Calculated properties

When tetragonal Ni2PtZn in I4/mmm is calculated with r²SCAN, the Ni–Pt nearest-neighbor distance is 2.59 angstrom and the Ni–Zn nearest-neighbor distance is 2.59 angstrom.